Computed values

DFT-PBEsol predicts that rutile RuO2 (biaxially strained by -1.5% in the (001) plane) has a DOS within ~0.2 eV of EF of 0.555 states/eV per atom, an E_strain of 6.511 meV/atom and an average in-plane normal stress (+ tensile, − compressive) of -6.834 GPa.

DFT-PBEsol predicts that Rb2ZnSiTe4 [I-42m] (remark: without LO-TO splitting) has a top zone-centre optical mode of 347 1/cm.

PET-OMat-S (machine-learned potential) gives BaSr7Ge16 [Pm] a lowest optical phonon frequency at Γ (imaginary shown as negative) of 22.75 1/cm.

PET-MAD-S 1.6 (machine-learned potential) gives Pt2B [Pnnm] a bulk modulus B0 of 213 GPa.

PET-OMAD-S (machine-learned potential) predicts that MgZn6In [P-6m2] (remark: without LO-TO splitting) has a top zone-centre optical mode of 261 1/cm.

SevenNet-0 (machine-learned potential) gives IrRh2Zn [I-4m2] a G_Hill of 47.06 GPa, a Hill Young's modulus EH of 132.2 GPa, an elastic stiffness coefficient c11 of 255.6 GPa, an elastic stiffness coefficient c12 of 220.2 GPa, an elastic stiffness coefficient c13 of 213.2 GPa and an elastic stiffness coefficient c33 of 266.4 GPa.

DFT-r2SCAN gives Ba3In2As3P [C2] (at 4 GPa) a cell volume per atom of 29.5 A^3/atom.

vdW-DF2 gives PbCd2SeTe2 [P3m1] (in the PbGe2SeTe2 lattice) a DOS within ~0.2 eV of EF of 0.138 states/eV per atom.

DFT-HSE06 predicts that InAl2P2As [Cm] (in the InAl2P2Sb lattice) has a calculated band gap Eg of 2.06 eV.

vdW-DF3-opt2 gives Hg3S2Se [Immm] a DOS within ~0.2 eV of EF of 0.482 states/eV per atom.

DFT-r2SCAN gives Zn2Si2P3Sb [C2] a formation energy of -0.26 eV per atom.

DFT-r2SCAN gives Cu4S3O [I-42m] (2.5 GPa) a cell volume per atom of 15.3 A^3/atom.